DFT-LDA predicts that a two-dimensional structure of monoclinic Ca₂HgBr₆ (C2/m) (thickness 1 layer) has an IP of 7.51 eV.

r2SCAN-L gives the (001) face of monoclinic BaH₄O₂Br₂ (C2/c) (3.8 Å thin film) an IP of 6.33 eV.